Computed values

crystal  case  method  remark  result
amorphous Si3N4 with 4.3×10¹⁴ cm⁻² NH2 and 4.3×10¹⁴ cm⁻² NH  reaction [C2H3O2]* + MoCp2H2 → H* + [C2H3O2]MoH(C5H5)2 (MoCp2H2 = bis(cyclopentadienyl)dihydridomolybdenum) at a full inhibitor layer of acetic acid (bound by AcOH + NH2* → C2H3O2* + NH3; 4.3 per nm²), less one molecule per cell,, 1.16 nm² cell  HSE06-D3(BJ)//r2SCAN+rVV10  not checked against measurements; a higher saddle may lie on the way; an unconfirmed saddle; its edge-sharing tetrahedra may be unusually reactive; one patch of a glass that a learned potential made; the slab has a lower form  transition-state energy relative to the separated reactants 2.21 eV; activation energy Ea referenced to the adsorbed state 3.12 eV
Mo (110), bare  reaction HfCp2Me2 → C12H15Hf* + H* (by C-H scission; HfCp2Me2 = bis(cyclopentadienyl)dimethylhafnium), 1.12 nm² cell  optB88-vdW//r2SCAN+rVV10  r2SCAN+rVV10 missed its lab check on barriers; a lower path may exist; other bonds change too; the saddle may be that of another motion  transition-state energy relative to the separated reactants -0.89 eV
W (110), bare  reaction AlMe2(OiPr) → AlC4H10O* + CH3* (AlMe2(OiPr) = isopropoxodimethylaluminium) at a full inhibitor layer of aniline (bound by aniline → C6H6N* + ½ H2; 2.7 per nm²), 1.48 nm² cell  rev-vdW-DF2//r2SCAN+rVV10  not checked against measurements; an unconfirmed saddle; the inhibitors move aside, over an unknown barrier; the top may be a constrained point on the way into the layer  transition-state energy relative to the separated reactants 0.06 eV; activation energy Ea referenced to the adsorbed state 1.13 eV; change in transition-state energy due to the inhibitor (inhibited − uninhibited, most favorable site on each) 2.62 eV
pristine TiN(100)  reaction Ru(EtCp)2 → C14H17Ru* + H* (by C-H scission, on the surface's metal atoms; Ru(EtCp)2 = bis(ethylcyclopentadienyl)ruthenium) at a full inhibitor layer of CF3C2H4SH (bound by CF3C2H4SH → C3H4SF3* + ½ H2; 5.6 per nm²), 1.78 nm² cell  optB88-vdW//r2SCAN+rVV10  not checked against measurements; from a constrained structure, not a true saddle  transition-state energy relative to the separated reactants 5.96 eV; activation energy Ea referenced to the adsorbed state 6.90 eV; change in transition-state energy due to the inhibitor (inhibited − uninhibited, most favorable site on each) 5.75 eV
Cu (111), bare  reaction [C4H9S]* + Ru(dmpd)2 → dmpd* + [C4H9S]Ru(dmpd) (Ru(dmpd)2 = bis(2,4-dimethylpentadienyl)ruthenium) at a full inhibitor layer of butanethiol (bound by BuSH → C4H9S* + ½ H2; 6.1 per nm²), less one molecule per cell,, 1.48 nm² cell  optB88-vdW//r2SCAN+rVV10  not checked against measurements; an inhibitor lifts off the surface, over an unknown barrier; from a constrained structure, not a true saddle  transition-state energy relative to the separated reactants 3.85 eV; activation energy Ea referenced to the adsorbed state 4.67 eV
Ru (0001), bare  reaction [C8H20NSi]* + Hf(NMe2)4 → NMe2* + [C8H20NSi]Hf(NMe2)3* (Hf(NMe2)4 = tetrakis(dimethylamido)hafnium) at a full inhibitor layer of butyl(dimethylamino)dimethylsilane (bound by SiMe2(nBu)(NMe2) → SiC8H20N* + ½ H2; 1.9 per nm²), less one molecule per cell,, 1.57 nm² cell  rev-vdW-DF2//r2SCAN+rVV10  not checked against measurements; from a constrained structure, not a true saddle  transition-state energy relative to the separated reactants 0.70 eV; activation energy Ea referenced to the adsorbed state 2.46 eV
bare cubic TaN(100), distorted  reaction Ru(EtCp)(dmpd) → C14H19Ru* + H* (by C-H scission, with the H going to the surface's N; Ru(EtCp)(dmpd) = (2,4-dimethylpentadienyl)(ethylcyclopentadienyl)ruthenium), 1.54 nm² cell  RPBE//r2SCAN+rVV10  r2SCAN+rVV10 missed its lab check on barriers; a higher saddle may lie on the way; a structure isn't fully relaxed; its electronic state is in doubt; the ideal slab's distortion is peculiar to this cell  transition-state energy relative to the separated reactants 1.44 eV
amorphous SiO2 with 4.1 OH/nm²  reaction [C4H12NSi]* + RuCpEt(CO)2 → [C4H12NSi]Ru(C5H5)Et(CO)* + CO (RuCpEt(CO)2 = dicarbonyl(cyclopentadienyl)(ethyl)ruthenium) at a full inhibitor layer of bis(dimethylamino)dimethylsilane (bound by SiMe2(NMe2)2 + H* → SiC4H12N* + C2H7N; 2.1 per nm²), less one molecule per cell,, 1.45 nm² cell  HSE06-D3(BJ)//r2SCAN+rVV10  not checked against measurements; an unconfirmed saddle; one patch of a glass that a learned potential made; the reference layer relaxed to a lower form; the slab has a lower form  transition-state energy relative to the separated reactants 1.83 eV; activation energy Ea referenced to the adsorbed state 2.67 eV
amorphous HfO2 with 6.7 OH/nm²  reaction O-H* + InCp → O-In* + CpH (InCp = (cyclopentadienyl)indium) at a full inhibitor layer of (dimethylamino)trimethylsilane (bound by SiMe3(NMe2) + H* → SiC3H9* + C2H7N; 2.5 per nm²), 1.19 nm² cell  ωB97M-V//r2SCAN+rVV10  not checked against measurements; one patch of a glass that a learned potential made  transition-state energy relative to the separated reactants 0.65 eV; activation energy Ea referenced to the adsorbed state 1.42 eV; change in transition-state energy due to the inhibitor (inhibited − uninhibited, most favorable site on each) 0.49 eV; reaction energy to the adsorbed products, relative to the separated reactants -0.55 eV; overall reaction energy, separated reactants to separated products 0.05 eV
Co (0001), bare  reaction Ru(PhEt)(Et-chd) → Ru(PhEt)* + Et-chd* (Ru(PhEt)(Et-chd) = (1-ethyl-1,4-cyclohexadiene)(ethylbenzene)ruthenium), 1.47 nm² cell  rev-vdW-DF2//r2SCAN+rVV10  r2SCAN+rVV10 missed its lab check on barriers; from a constrained structure, not a true saddle  transition-state energy relative to the separated reactants -0.66 eV
amorphous Al2O3 with 7.2 OH/nm²  reaction O-H* + MoO2Cl2 → O-MoO2Cl* + HCl at a full inhibitor layer of butylsilane (bound by SiH3(nBu) + H* → SiC4H11* + H2; 2.7 per nm²), 1.11 nm² cell  r2SCAN+rVV10  not checked against measurements; one patch of a glass that a learned potential made; the slab has a lower form  transition-state energy relative to the separated reactants -0.39 eV; activation energy Ea referenced to the adsorbed state 0.36 eV; reaction energy to the adsorbed products, relative to the separated reactants -0.74 eV; overall reaction energy, separated reactants to separated products -0.28 eV
bare CoSi2(111), ending in a Si-Co-Si trilayer  reaction Ru(tmm)(CO)3 → Ru(tmm)(CO)2* + CO* (Ru(tmm)(CO)3 = tricarbonyl(trimethylenemethane)ruthenium) at a full inhibitor layer of aniline (bound by aniline → C6H6N* + H*; 3.6 per nm²), 1.10 nm² cell  rev-vdW-DF2//r2SCAN+rVV10  not checked against measurements; a structure isn't fully relaxed; from a constrained structure, not a true saddle; the true top may be higher  transition-state energy relative to the separated reactants 1.77 eV; activation energy Ea referenced to the adsorbed state 2.29 eV; change in transition-state energy due to the inhibitor (inhibited − uninhibited, most favorable site on each) 3.25 eV
bare Rh(111)  reaction Hf(NMe2)4 → C8H23HfN4* + H* (by C-H scission; Hf(NMe2)4 = tetrakis(dimethylamido)hafnium) at a full inhibitor layer of butanethiol (bound by BuSH → C4H9S* + ½ H2; 7.0 per nm²), 0.99 nm² cell  r2SCAN+rVV10  not checked against measurements; a surface atom is drawn up, over an unknown barrier; from a constrained structure, not a true saddle; r2SCAN+rVV10's magnetism here may be an artefact  transition-state energy relative to the separated reactants 6.86 eV; activation energy Ea referenced to the adsorbed state 7.39 eV; change in transition-state energy due to the inhibitor (inhibited − uninhibited, most favorable site on each) 10.49 eV
bare Ir(111)  reaction [C4H9S]* + MoO2Cl2 → Cl* + [C4H9S]MoO2Cl at a full inhibitor layer of butanethiol (bound by BuSH → C4H9S* + ½ H2; 5.7 per nm²), 1.59 nm² cell  rev-vdW-DF2//r2SCAN+rVV10  not checked against measurements; from a constrained structure, not a true saddle; the top may be a constrained point on the way into the layer  transition-state energy relative to the separated reactants 2.00 eV